Simulation summary

| crystal | symmetry | case | functional | remark | result |
|---|---|---|---|---|---|
| ZrPt₇Ge₂ | I4/mmm, no. 139 | - | DFT-PBEsol | without LO-TO splitting | highest zone-center phonon 261 cm-1 |
| Ti4FeZn | P4/mmm | - | DFT-PBEsol | - | elastic constant C33 169.7 GPa; elastic constant C44 79.45 GPa; Poisson's ratio (Hill average) 0.308; longitudinal speed of sound in a polycrystal 6.147 km/s; transverse speed of sound in a polycrystal 3.237 km/s; elastic Debye temperature 440.1 K |
| TiVMoCo (1 1 0) surface | P4mm, no. 99 | t_film = 6.4 Å | DFT-HSE06 | doubtful: it includes the strain energy of another functional's geometry | surface energy 2.64 J/m2 |
| Mg₄Pt₅Al | P4/mmm, no. 123 | - | DFT-r2SCAN | - | density of states within about 0.4 eV of the Fermi level 0.232 states/eV per atom |
| Y2NiZnO6 | R-3 | - | optPBE-vdW | - | computed widest gap near the Fermi level 1.256 eV; computed gap between filled and empty levels 1.256 eV |
| Hf₂CoGe₂ | P4/mbm, no. 127 | - | MACE-MPA-0 (machine-learned potential) | - | shear modulus (Hill average) 59.46 GPa; Young's modulus (Hill average) 157.2 GPa; elastic constant C11 162.2 GPa; elastic constant C12 135.1 GPa; elastic constant C13 129.2 GPa; elastic constant C33 233.5 GPa |
| AsSeCl | P3m1, no. 156 | two-dimensional crystal, 3-layer-thick film | rSCAN | doubtful | work function 4.07 eV |
| CsPdCl₃ | Ibam, no. 72 | Au_Pd, 1/8 substitution | DFT-PBEsol | - | lattice constant a 10.49 Å; lattice constant b 13.59 Å; lattice constant c 8.752 Å; mean distance from the doped site to its 4 nearest neighbours 2.407 Å; change in volume per atom 0.527 % |